Calculated properties

Fm-3m NbN(100) on P63mc ZnO(10-10) by r2SCAN+rVV10 with HSE06 band edges (remark: this method failed a lab check: a barrier's change between two metals on one substrate) -> Schottky barrier height for electrons -0.220 eV, Schottky barrier height for holes 2.74 eV
cubic Cu (111)/orthorhombic Ca₃GeO (100) contact, coincidence cell 2 by r2SCAN+rVV10 with HSE06 band edges (remark: this method failed a lab check: a barrier's change between two metals on one substrate) -> Schottky barrier height for electrons 0.862 eV, Schottky barrier height for holes -0.252 eV
tetragonal TaP (101)/orthorhombic YScO₃ (001) contact by r2SCAN+rVV10 with HSE06 band edges (remark: this method failed a lab check: a barrier's change between two metals on one substrate) -> Schottky barrier height for electrons 2.77 eV, Schottky barrier height for holes 3.53 eV
1L InSe/1T-TaSe₂ by r2SCAN+rVV10 with HSE06 band edges (remark: this method failed a lab check: a barrier's change between two contacts, against spectra) -> Schottky barrier height for electrons 0.760 eV, Schottky barrier height for holes 1.65 eV
trigonal PtTe₂ (0001)/hexagonal MoS₂ (0001) contact by r2SCAN+rVV10 with HSE06 band edges (remark: this method failed a lab check: a barrier's change between two metals on one substrate) -> Schottky barrier height for electrons 0.442 eV, Schottky barrier height for holes 1.00 eV
P63/mmc Mg(0001) on Fm-3m Na2S(111) by r2SCAN+rVV10 with HSE06 band edges (remark: this method failed a lab check: a barrier's change between two metals on one substrate) -> Schottky barrier height for electrons 1.37 eV, Schottky barrier height for holes 2.21 eV
Nb on Ga2AsSb(001) by r2SCAN with HSE06 band edges (remark: this method failed a lab check: a barrier's change between two contacts on one III–V crystal; this method failed a lab check: a barrier's change between two nitrides or other such compounds on Si or Ge) -> Schottky barrier height for electrons 0.151 eV, Schottky barrier height for holes 0.260 eV
Pd(111) on Sr-ended SrHfO3(101) (orthorhombic perovskite structure) by r2SCAN+rVV10 with HSE06 band edges -> Schottky barrier height for electrons 3.27 eV
Fm-3m Ag(110) on Fddd Ag2SeO4(011), fit 2 by r2SCAN+rVV10 with HSE06 band edges (remark: this method failed a lab check: a barrier's change between two metals on one substrate) -> Schottky barrier height for electrons 0.405 eV, Schottky barrier height for holes 1.63 eV
cubic Cu (110)/cubic BeSe (110) contact by r2SCAN+rVV10 with HSE06 band edges (remark: this method failed a lab check: a barrier's change between two metals on one substrate) -> Schottky barrier height for electrons 1.55 eV, Schottky barrier height for holes 1.78 eV
cubic FeRh (110)/rhombohedral B₆As (10-11) contact by r2SCAN+rVV10 with HSE06 band edges (remark: this method failed a lab check: a barrier's change between two metals on one substrate) -> Schottky barrier height for electrons 1.52 eV, Schottky barrier height for holes 1.87 eV
Cr(110) on HfO2(100) (polar orthorhombic hafnia structure) by r2SCAN+rVV10 with HSE06 band edges -> Schottky barrier height for electrons 1.84 eV
P6/mmm YB2(10-11) on Pca21 ZrO2(100) by r2SCAN+rVV10 with HSE06 band edges (remark: this method failed a lab check: a barrier's change between two metals on one substrate) -> Schottky barrier height for electrons 1.03 eV, Schottky barrier height for holes 4.47 eV
trigonal Ta₂N (10-10)/rhombohedral CaCN₂ (01-12) contact by r2SCAN+rVV10 with HSE06 band edges (remark: this method failed a lab check: a barrier's change between two metals on one substrate) -> Schottky barrier height for electrons 1.89 eV, Schottky barrier height for holes 2.96 eV
YAlO₃ (010) covered by Cr (110) by r2SCAN+rVV10 with HSE06 band edges -> Schottky barrier height for electrons 3.34 eV
cubic NbIr₃ (111)/rhombohedral MgPSe₃ (0001) contact by r2SCAN+rVV10 with HSE06 band edges (remark: this method failed a lab check: a barrier's change between two metals on one substrate) -> Schottky barrier height for electrons 1.54 eV, Schottky barrier height for holes 1.46 eV
cubic Ta (110)/monoclinic InGa₃N₄ (010) [wurtzite (11-20)] contact by r2SCAN+rVV10 with HSE06 band edges (remark: this method failed a lab check: a barrier's change between two metals on one substrate) -> Schottky barrier height for electrons 0.267 eV, Schottky barrier height for holes 1.92 eV
cubic ZrC (100)/rhombohedral Ba₃W₂O₉ (11-20) contact by r2SCAN+rVV10 with HSE06 band edges (remark: this method failed a lab check: a barrier's change between two metals on one substrate) -> Schottky barrier height for electrons 2.10 eV, Schottky barrier height for holes 2.82 eV
cubic NdHg (111)/trigonal GaPO₄ (0001) contact by r2SCAN+rVV10 with HSE06 band edges (remark: this method failed a lab check: a barrier's change between two metals on one substrate; 4f levels left out) -> Schottky barrier height for electrons 1.61 eV, Schottky barrier height for holes 5.10 eV
Fm-3m Fe3Si(111) on R-3c Al2O3(0001) by r2SCAN+rVV10 with HSE06 band edges (remark: this method failed a lab check: a barrier's change between two metals on one substrate) -> Schottky barrier height for electrons 3.27 eV, Schottky barrier height for holes 4.93 eV
cubic SrHg (111)/trigonal AlAsO₄ (0001) contact by r2SCAN+rVV10 with HSE06 band edges (remark: this method failed a lab check: a barrier's change between two metals on one substrate) -> Schottky barrier height for electrons 0.880 eV, Schottky barrier height for holes 5.35 eV
Fm-3m PaN(110) on F-43m InAs(110) by r2SCAN+rVV10 with HSE06 band edges (remark: this method failed a lab check: a barrier's change between two metals on one substrate) -> Schottky barrier height for electrons -0.371 eV, Schottky barrier height for holes 0.662 eV
cubic YB₁₂ (100)/cubic ZnS (100) contact, coincidence cell 2 by r2SCAN+rVV10 with HSE06 band edges (remark: this method failed a lab check: a barrier's change between two metals on one substrate) -> Schottky barrier height for electrons 1.52 eV, Schottky barrier height for holes 1.88 eV
hexagonal Ta₄AlC₃ (0001)/monoclinic La₂Si₂O₇ (011) contact by r2SCAN+rVV10 with HSE06 band edges (remark: this method failed a lab check: a barrier's change between two metals on one substrate) -> Schottky barrier height for electrons 2.18 eV, Schottky barrier height for holes 4.77 eV
cubic Pd (111)/hexagonal WS₂ (0001) contact by r2SCAN+rVV10 with HSE06 band edges (remark: this method failed a lab check: a barrier's change between two metals on one substrate) -> Schottky barrier height for electrons 0.936 eV, Schottky barrier height for holes 0.568 eV
orthorhombic Co₂Si (100)/monoclinic BiVO₄ (010) contact by r2SCAN+rVV10 with HSE06 band edges (remark: this method failed a lab check: a barrier's change between two metals on one substrate) -> Schottky barrier height for electrons 0.449 eV, Schottky barrier height for holes 2.69 eV
1L WS₂/TiN (100) by r2SCAN+rVV10 with HSE06 band edges (remark: this method failed a lab check: a barrier's change between two contacts, against spectra) -> Schottky barrier height for electrons 0.137 eV, Schottky barrier height for holes 1.93 eV
Cmcm FeAl6(100) on Ia-3 Y2O3(110) by r2SCAN+rVV10 with HSE06 band edges (remark: this method failed a lab check: a barrier's change between two metals on one substrate) -> Schottky barrier height for electrons 1.38 eV, Schottky barrier height for holes 4.30 eV
tetragonal V₃S (110)/orthorhombic SrSi₆N₈ (100) contact by r2SCAN+rVV10 with HSE06 band edges (remark: this method failed a lab check: a barrier's change between two metals on one substrate) -> Schottky barrier height for electrons 1.71 eV, Schottky barrier height for holes 2.73 eV
cubic Pb (100)/tetragonal SnO₂ (100) contact by r2SCAN+rVV10 with HSE06 band edges (remark: this method failed a lab check: a barrier's change between two metals on one substrate) -> Schottky barrier height for electrons -0.366 eV, Schottky barrier height for holes 3.22 eV
hexagonal Os (10-11)/6H SiC (10-10) contact by r2SCAN+rVV10 with HSE06 band edges (remark: this method failed a lab check: a barrier's change between two metals on one substrate) -> Schottky barrier height for electrons 1.56 eV, Schottky barrier height for holes 1.36 eV
a-Y₀.₇Ti₀.₃O₁.₂N₀.₃/GaN by r2SCAN with hybrid band edges (remark: a learned potential made the glass; this method failed a lab check: barrier for electrons) -> conduction band offset (CBO, Y₀.₇Ti₀.₃O₁.₂N₀.₃ relative to GaN) 1.04 eV